Q: What does LDA give for ordered PbZr₀.₅Ti₀.₅O₃ (space group No. 160) (-1% (0001) biaxial strain)?
A: The electron band mass is 1.20 m_e.

Q: What does WC give for AlGaB2P4 (space group P-42m)?
A: The theoretical direct band gap is 0.581 eV.

Task: estimate the PBE result for CaCdF2I2 (space group R-3m).
Answer: volume per atom 35.8 A^3/atom

Q: What does rigid-ion Morse (force field) give for Zn₂MgO₃ (space group No. 119) (-2.4% (001) biaxial strain) (remark: without LO-TO splitting)?
A: The maximum zone-center phonon frequency (no LO-TO splitting) is 683 1/cm.

Q: What does r2SCAN give for SnCd₂Pb₂Se₅ (space group No. 160)?
A: The orientationally averaged effective hole mass (harmonic average) is 0.286 m_e.

Q: What does r2SCAN give for Ti₂HfSr₃O₉ (space group No. 123)?
A: The cell parameter a is 3.994 Å, the cell length c is 11.89 Å, the ρ_calc is 5.961 g/cm^3, the average nearest-neighbor distance ⟨d_NN⟩ is 2.128 Å, the shortest Ti–X distance (X in the first shell) is 1.924 Å and the distance from titanium to the furthest atom in its first coordination sphere is 1.997 Å.

Task: estimate the PET-OMat-S (machine-learned potential) result for PtSr₂O₂S₂ (space group No. 44) (external pressure of 3 GPa).
Answer: volume per atom 18.5 A^3/atom

Q: What does r2SCAN give for ordered Zr₀.₂₅Ti₀.₇₅Si₂ (space group No. 38)?
A: The E_form is -0.56 eV/atom.